Simulation summary

DFT-PBE gives the (11-20) surface of Sn2STe (space group R-3m) (4.3 Å film) (remark: doubtful: it includes the strain energy of another functional's geometry) a surface energy per unit area of 0.10 J/m2.